WMoS4 in P-3m1, No. 164 (for T = 300 K) was studied in r²SCAN+rVV10, where its median mean free path Λ of thermal energy carriers equals 300 nm, its median group velocity v_g of the heat carriers equals 3.2 km/s and its median relaxation time τ of the heat carriers equals 62 ps.
BaAgInTe3 in P21/m was studied in r²SCAN and r²SCAN+rVV10, where its highest infrared-active longitudinal optical mode frequency equals 187 cm-1.
Within r²SCAN with spin–orbit coupling, free holes in MgCdSe2 in Pmc2_1, No. 26 is found to have a Seebeck coefficient at 600 K and a carrier concentration of 1e+18 cm⁻³ of 656 μV/K, a Seebeck coefficient at 600 K and a carrier concentration of 1e+19 cm⁻³ of 458 μV/K, a Seebeck coefficient at 600 K and a carrier concentration of 1e+20 cm⁻³ of 265 μV/K and a Seebeck coefficient at 600 K and a carrier concentration of 1e+21 cm⁻³ of 104 μV/K.
Within r2SCAN, Zr4Sb2AsP in P-3m1 is found to have a λ_ep of 0.17, a partial λ of the lowest three phonon branches relative to λ_tot of 17 %, a T_c of 0.00 K, an anisotropic superconducting transition temperature of 0.00 K, an electronic heat capacity coefficient renormalised by electron-phonon coupling of 6.6 mJ/(K² mol of formula units) and an electronic density of states N(E_F) for both spin directions of 0.30 per eV per atom.
Within r2SCAN, BaBOF3 in P2_1/c, No. 14 is found to have a highest infrared-active longitudinal optical mode frequency of 1236 cm-1.
Within r2SCAN, MgCdZn2O4 in I-42m, No. 121 is found to have a position of the strongest infrared absorption band of 406 cm-1, an I_IR of the strongest band of 1951 km/mol, a total infrared absorption intensity of 4065 km/mol and a highest infrared-active longitudinal optical mode frequency of 610 cm-1.
Within r²SCAN with spin–orbit coupling, free holes in Sc6MoO12 in R-3, No. 148 is found to have a maximum S²σ/τ at room temperature of 18 ×10¹⁰ W/(m K² s), a maximum S²σ/τ at 600 K of 25 ×10¹⁰ W/(m K² s) and a maximum S²σ/τ at 900 K of 28 ×10¹⁰ W/(m K² s).
Within r2SCAN, LaInS3 in Pnma, No. 62 is found to have a position of the strongest infrared absorption band of 163 cm-1, an I_IR of the strongest band of 660 km/mol, a total infrared absorption intensity of 2858 km/mol and a highest infrared-active longitudinal optical mode frequency of 324 cm-1.
Within r2SCAN, GaRhO3 in R-3, No. 148 is found to have a vibrational Helmholtz energy A_vib at 50 K of 73 meV atom⁻¹, a vibrational Helmholtz energy A_vib at 100 K of 72 meV atom⁻¹, a vibrational Helmholtz energy A_vib at 200 K of 66 meV atom⁻¹, a vibrational Helmholtz energy A_vib at 298 K of 53 meV atom⁻¹, a vibrational Helmholtz energy A_vib at 600 K of -22 meV atom⁻¹ and a vibrational Helmholtz energy A_vib at 1000 K of -176 meV atom⁻¹.
Ba3Mo2O8 in C2, No. 5 was studied in r²SCAN+U and HSE06, where its highest infrared-active longitudinal optical mode frequency equals 838 cm-1.
YCuMnTe3 in Cmcm, No. 63 was studied in r²SCAN+rVV10, where its square root of the a-axis mean-square displacement of Mn at 298 K equals 0.105 angstrom, its RMS atomic displacement (Mn, b axis, 298 K) equals 0.163 angstrom, its root-mean-square displacement of manganese along the c axis at 298 K equals 0.117 angstrom, its square root of the a-axis mean-square displacement of Te at 298 K equals 0.109 angstrom, its RMS atomic displacement (Te, b axis, 298 K) equals 0.123 angstrom and its root-mean-square displacement of tellurium along the c axis at 298 K equals 0.111 angstrom.
Within r²SCAN with spin–orbit coupling, n-type conduction in K2CuNbSe4 in Fddd, No. 70 is found to have a Seebeck coefficient at 600 K and a carrier concentration of 1e+18 cm⁻³ of -688 μV/K, a Seebeck coefficient at 600 K and a carrier concentration of 1e+19 cm⁻³ of -490 μV/K, a Seebeck coefficient at 600 K and a carrier concentration of 1e+20 cm⁻³ of -293 μV/K and a Seebeck coefficient at 600 K and a carrier concentration of 1e+21 cm⁻³ of -108 μV/K.